DFT results

| compound | space group | method | density of states within about 0.4 eV of the Fermi level [states/eV per atom] |
|---|---|---|---|
| RhAu₃ | #221 | LDA (VWN) | 1.048 |